HSE06 (relaxed in HSE06) + transition-state theory with r²SCAN prefactors gives an O vacancy in amorphous In-Ga oxide (In:Ga = 1:5) (180-atom sample no. 8) (remark: a learned potential made the glass; not checked against measurements) an Arrhenius activation energy of the defect diffusivity (q = +2, 100–400 °C) of 1.49 eV and a log10 of the pre-exponential factor of the diffusion coefficient in cm²/s, q = +2, from 100 to 400 °C of -1.4. r²SCAN+rVV10 gives the reaction BH3(g) → BH2* + H* (dissociative adsorption) at neighbouring atoms of two dimers in one row (bare Ge and bare Ge) on clean Ge(001)-(2×1) (2.56 nm² cell) a R(B-Ge) in the transition-state geometry, new bond of 2.09 Å, a R(H-Ge) in the transition-state geometry, new bond of 1.63 Å, a TS bond length of the B–H bond that is cleaved of 1.89 Å and a lower bound on ν_imag at the transition state of 471 1/cm.